DFT results

compound & symmetry & theory & result \\
\hline
MoPt9Sn2 & P4/mmm & DFT (r2SCAN) & states at Fermi level with spin-orbit coupling 0.48 per eV per atom \\
Na₄NiTeO₆ & P1̄, #2 & r²SCAN+U & electron effective mass 0.46 m_e \\
La₂FeCo₃ & Cm, #8 & DFT (r2SCAN) & mean Bader charge (La) 1.04 e; mean Bader charge (Fe) -0.23 e; mean Bader charge (Co) -0.62 e \\
Li₃CeY₂Se₆ & C2/m, #12 & DFT (r2SCAN) & energy above hull 2 meV/atom; cohesive energy 4.62 eV/atom; density 4.69 g/cm³ \\
Ta₅Cr₄Al & P4/mmm, #123 & hybrid DFT (HSE06) & calculated band gap 0.00 eV \\
copper diselenide & Pnnm, #58 & DFT (r2SCAN) & mean interband ε2 from 800 to 2500 nm 11 \\
Rb₂CmO₃ & C2/m, #12 & DFT (r2SCAN) & states at the Fermi level 0.48 per eV per atom \\
LiCe2Br6 & C2/m & r²SCAN+rVV10 & mean Bader basin volume (Li) 4.5 Å³; mean Bader basin volume (Ce) 22.1 Å³; mean Bader basin volume (Br) 37.9 Å³ \\